crystal & case & method & shortest distance from the molecule's O to the surface's Ru [angstrom] & Bader net charge of the adsorbate [e] \\
\hline
bare Ru(0001) & butyltrihydroxysilane adsorbed, 1.01 nm² cell & r²SCAN+rVV10 & 2.26 & -0.01 \\